{"formula": "gas-phase reaction La(NiPr2)3 → La(NHiPr)(NiPr2)2 + propene", "xc": "ωB97M(2)//PBE0-D3(BJ)", "remark": "not checked against measurements", "reaction enthalpy at 298 K [kJ mol⁻¹]": 82.2}
{"formula": "Si0.5Ge0.5(100), with OH on each dimer's Si and H on its Ge, on alternate sides of the row", "case": "butanethiol adsorbed, 1.22 nm² cell", "xc": "r²SCAN+rVV10", "remark": "one random arrangement of the alloy", "change in the cell's dipole moment on adsorption (positive if its positive end points outward) [e Å]": 0.15, "ΔZPE for adsorption [eV]": 0.04, "ΔS_ads^harm at 250 °C, 1 bar [J/(mol K)]": -174}
{"formula": "one N atom replacing one O atom in amorphous In-Ga oxide (In:Ga atomic ratio 2:1)", "case": "O site, originally CN = 3 with r(O–Ga) = 1.85, 1.87 Å and r(O–In) = 2.30 Å", "xc": "DFT-HSE06", "remark": "a learned potential made the glass; not checked against measurements, and a related check on crystals missed; one site in one model; may include the glass's own relaxation", "transition level (+/-) above Ev [eV]": 1.91}
{"formula": "the reaction Ru(CH2C(CH)CH2)(CO)3* → Ru(CO)3* + CH2C(CH)CH2* on Ru(10-15)", "xc": "r²SCAN+rVV10//rev-vdW-DF2", "remark": "the same calculation in rev-vdW-DF2 missed its lab check; the barrier may be too low, as DFT didn't follow the whole path", "activation barrier relative to the adsorbed reactant [eV]": 0.36}
{"formula": "Si(111), with one H on each top Si atom", "case": "etch step Cl(g) → Cl (on the site's own Si), with the surface's Si-Si (the named bond) parted (the first reaction of Cl• near the Si-Si back bond of (*Si)2SiCl2; once the site has reacted with 1 HCl), 1.15 nm² cell", "xc": "r²SCAN+rVV10", "remark": "not checked against measurements; the path was followed in a higher electronic state; without the halogen atom's spin-orbit coupling", "energy of the product relative to the separated reactants [eV]": -1.78}
{"formula": "WSi2", "sg": "I4/mmm", "case": "unsupported nanowire of diameter 1.65 nm with its axis along [100], made, W17Si34 per period, 51 atoms in total", "xc": "DFT-r2SCAN", "remark": "magnetic here, unlike the bulk, perhaps spuriously; functionals differ widely on its moments", "highest atom-resolved magnetic moment [μ_B]": 0.47, "lowest signed atom-resolved magnetic moment (positive along the largest moment) [μ_B]": -0.02, "Σμ_i over all atoms in the 51-atom cell [μ_B]": 1.30}
{"formula": "a-HfO2 slab with 6.7 surface OH per nm²", "case": "reaction OH* + imidazole → N2C3H3* + H2O, supercell area 1.19 nm², p_gas = 10 Pa", "xc": "transition-state theory on rev-vdW-DF2//r²SCAN+rVV10", "remark": "this method missed its lab check on sticking probabilities; an upper limit; one patch of a glass that a learned potential made; other bonds change too; the product can fall back, so it assumes a further step that takes 1 s; with estimated vibrations", "log10 of net reaction events per site per second at 150 °C, disregarding competing reactions": -5.8, "log10 of net reaction events per site per second at 250 °C, disregarding competing reactions": -2.9, "log10 of net reaction events per site per second at 350 °C, disregarding competing reactions": -1.8, "log10 of net reaction events per site per second at 450 °C, disregarding competing reactions": -1.0}
{"formula": "CoCl2(10-14) slab", "case": "top Co atom (originally bonded to 5 Cl) carrying 2 THF, 1.49 nm² supercell", "xc": "r²SCAN+rVV10", "QTAIM charge of the Co atom [e]": 1.30, "overall QTAIM (Bader) charge of the ligands [e]": 0.10, "displacement of the Co atom toward the vacuum [angstrom]": 0.86, "shortest cobalt–surface bond length [angstrom]": 2.37, "no. of Co-surface bonds left": 3}
{"formula": "amorphous SiO2 with 4.1 OH per nm²", "case": "reaction O-H* + AlMe2(OiPr) → O-AlMe2* + iPrOH (AlMe2(OiPr) = isopropoxodimethylaluminium) at a full inhibitor layer of bis(dimethylamino)dimethylsilane (bound by SiMe2(NMe2)2 + H* → SiC4H12N* + C2H7N; 2.1 per nm²), 1.45 nm² cell, gas at 10 Pa", "xc": "transition-state theory on optB88-vdW//r²SCAN+rVV10", "remark": "not checked against measurements; from a constrained structure, not a true saddle; one patch of a glass that a learned potential made; the slab has a lower form; the top may be a constrained point on the way into the layer; with estimated vibrations", "Arrhenius activation energy of the reaction from the adsorbed state at 250 °C [eV]": 0.64, "log10 of the rate constant from the adsorbed state in s⁻¹ at 250 °C": 6.9, "log10(k_rev/s⁻¹) at 250 °C": 7.0, "log10 γ (γ = reaction probability per collision) at 250 °C": -0.7}
{"formula": "Al(C2H5)Cl2(a) → AlCl2(a) + C2H5(a), NiAl(110), Al/Ni termination", "xc": "r²SCAN+rVV10//rev-vdW-DF2", "remark": "the same calculation in rev-vdW-DF2 missed its lab check", "activation barrier relative to the adsorbed reactant [eV]": 0.70, "apparent activation energy relative to the gas-phase reactant [eV]": -1.08}
{"formula": "amorphous indium gallium zinc oxide with an atomic ratio of In:Ga:Zn = 1:3:2", "case": "Ga atom (neighbours O at 1.79, 1.81, 1.87 and 2.11 Å; nearest metal Ga at 3.13 Å; 3.92 Å from the defect) at an O vacancy (charge +2; the missing O was bonded to 3 Ga; nearest metals Ga at 1.9 Å, Ga at 1.9 Å, Ga at 2.4 Å, Zn at 2.7 Å and Zn at 3.1 Å)", "xc": "LAK on r²SCAN geometries", "remark": "such values missed their lab check; a learned potential made the glass; the sign means little, as η is near 1", "quadrupole interaction constant C_Q of the ⁷¹Ga nucleus [MHz]": 25.1, "asymmetry ηQ of the quadrupole coupling tensor": 0.97}
{"formula": "amorphous Si2N2O slab bearing NH2 (1.7 nm⁻²), OH (3.4 nm⁻²) and NH (3.4 nm⁻²)", "case": "reaction O-H* + Hf(NEtMe)4 → O-Hf(NEtMe)3* + HNEtMe (Hf(NEtMe)4 = tetrakis(ethylmethylamido)hafnium), supercell area 1.18 nm², p_gas = 10 Pa", "xc": "transition-state theory on HSE06-D3(BJ)//r²SCAN+rVV10", "remark": "r2SCAN+rVV10 missed its lab check on sticking probabilities; an upper limit; crowded by its periodic images; its edge-sharing tetrahedra may be unusually reactive; no saddle was found; one patch of a glass that a learned potential made; the slab has a lower form", "log10 of net reaction events per site per second at 150 °C, disregarding competing reactions": 4.1, "log10 of net reaction events per site per second at 250 °C, disregarding competing reactions": 4.1, "log10 of net reaction events per site per second at 350 °C, disregarding competing reactions": 4.0, "log10 of net reaction events per site per second at 450 °C, disregarding competing reactions": 4.0}
{"formula": "amorphous In-Ga-Zn oxide (In:Ga:Zn = 4:1:1)", "case": "O atom (bonded to 3 In at 2.06 to 2.09 Å), defect-free, quenched sample 3", "xc": "DFT-r2SCAN", "remark": "such values missed their lab check; a learned potential made the glass", "¹⁷O quadrupolar coupling constant C_Q [MHz]": 5.12, "asymmetry ηQ of the quadrupole coupling tensor": 0.61}
{"formula": "surface reaction Al(CH3)2BrCl* → Al(CH3)2Cl* + Br* on the Al-terminated γ-TiAl(110) surface", "xc": "rev-vdW-DF2", "remark": "this method puts whole depositions too far uphill", "reaction energy with each species adsorbed separately [eV]": -0.11}
{"formula": "(552)/[1-10] symmetric tilt GB of β-Sn", "xc": "DFT-PBEsol", "remark": "the same calculation in r2SCAN missed its lab check; may depend on the cell's size; the boundary is a wide layer", "specific grain boundary energy [J/m^2]": 0.311}
{"formula": "H2 on Ir(111) precovered with 0.25 ML O in fcc sites, (2×2) cell", "case": "coverage 0.98 per nm², reacted: split into 2 × H (on Ir), 1 H-H bond opened", "xc": "r²SCAN+rVV10", "remark": "not checked against measurements", "reactive adsorption energy from the gas (negative if exothermic) [eV]": -0.89}
{"formula": "O_i in low-density a-InGaZnO4 (ρ = 4.75 g/cm³)", "case": "at a site where it rests at charge 0 as a peroxide ion, with O bonded to Ga at 1.91 Å, In at 2.21 Å, and O bonded to Zn at 2.06 Å, In at 2.22 Å, Fermi level at the conduction band minimum, against ½O2", "xc": "DD-PBE0", "remark": "a learned potential made the glass; not checked against measurements, and a related check on crystals missed; a single hole may be bound too weakly; one site in one model; a lower form of another sort isn't counted", "E_f (q = -1) [eV]": -0.63}
{"formula": "(0001) surface of β-Si3N4 with 6.0 OH and 6.0 NH groups per square nanometre", "case": "reaction Ru(tmm)(CO)3 → Ru(tmm)(CO)2* + CO (Ru(tmm)(CO)3 = tricarbonyl(trimethylenemethane)ruthenium), supercell area 1.50 nm², p_gas = 10 Pa", "xc": "transition-state theory on ωB97M-V//r²SCAN+rVV10", "remark": "not checked against measurements; the slab has a lower form; with estimated vibrations", "activation energy from the local Arrhenius slope for gaseous product desorption at 250 °C [eV]": 0.20, "log10[k_des(product) (s⁻¹)] at 250 °C": 11.6}
{"formula": "dissociation of adsorbed SiHOH into adsorbed OH and SiH on the Si-terminated Mo5Si3(110) surface", "xc": "optB88-vdW//rev-vdW-DF2", "remark": "the same calculation in rev-vdW-DF2 missed its lab check", "activation barrier relative to the adsorbed reactant [eV]": 0.90}
{"formula": "Mo single atom on freestanding graphene with a V6 hole (one C6 ring removed) edged by 6 substitutional O atoms", "xc": "rev-vdW-DF2 on r²SCAN+rVV10 geometries", "remark": "the same calculation in r2SCAN+rVV10 missed its lab check", "binding energy at the most stable site, relative to the free atom (positive = bound) [eV]": 2.47, "ETS − E_free atom for penetration through the sheet [eV]": -0.25, "ΔE_min (ref. adatom on pristine sheet) [eV]": -2.11, "energy change from an adatom on the pristine sheet to the transition state for crossing the sheet [eV]": 0.11}
{"formula": "perovskite-phase SrTiO3 with Ti and O vacancies (1 and 2, respectively, per 8 formula units)", "case": "most favorable arrangement found, cell and ions relaxed, space group P1, referred to pseudo-cubic axes a ≤ b ≤ c", "xc": "r²SCAN+rVV10", "remark": "not checked against measurements; omits the quantum motion that keeps real SrTiO3 non-polar; includes local shifts around the defects", "mean Ti polar displacement along the a axis [angstrom]": 0.042, "site-averaged Ti polar displacement δb [angstrom]": 0.061, "average Ti polar off-centering along c [angstrom]": 0.032}
{"formula": "amorphous InGaO_x (In/Ga = 1/1)", "case": "O atom (bonded to 3 Ga; 2.66 Å from the defect) at an O vacancy holding one H (charge -1; as H on metal; the missing O was bonded to 2 In and 1 Ga; nearest metals In at 1.8 Å, In at 2.1 Å, Ga at 2.1 Å, In at 3.7 Å and Ga at 3.7 Å)", "xc": "HSE06 on r²SCAN geometries", "remark": "such values missed their lab check; a learned potential made the glass; metals trap two of the electrons, and in HSE06 such forms are almost never as stable as charge +1", "¹⁷O quadrupolar coupling constant C_Q [MHz]": 6.31}
{"formula": "the Σ5 (210)[001] symmetric tilt grain boundary in bcc Ta", "xc": "DFT-r2SCAN", "remark": "not checked against measurements", "energy per unit area to cleave the defect-free crystal along the boundary planes [J/m^2]": 5.47}
{"formula": "GeSi3", "sg": "P-4m2", "case": "Mo in an interstitial position, ordered alloy", "xc": "DFT-HSE06", "remark": "a lower state may be missing; this method missed its lab check on levels", "E_ZPL (electron capture, initial charge +1) [eV]": 0.62, "dFC (electron capture, initial charge state +1) [eV]": 0.06, "photoluminescence peak energy for radiative recombination of a conduction-band electron with the defect in charge state +1 [eV]": 0.56, "emission bandwidth at 300 K for electron capture by a center of charge +1 [eV]": 0.13}